Computed values

With LAK on r²SCAN geometries, we obtain for an O atom (bonded to 1 In, 1 Ga and 1 Zn; to 2 In, 1 Ga and 1 Zn without the defect; 2.88 Å from the defect) at an O vacancy holding two H (charge 0; as two H on metals; the missing O was bonded to 2 Ga and 1 Zn; nearest metals Ga at 1.6 Å, Ga at 2.1 Å, Zn at 2.1 Å, Ga at 3.2 Å and In at 3.5 Å) in amorphous mixed oxide of indium, gallium and zinc in the atomic proportions 10:1:1 (remark: such values missed their lab check; a learned potential made the glass; includes a lasting rearrangement of the glass) a quadrupole coupling C_Q of ¹⁷O of 5.29 MHz.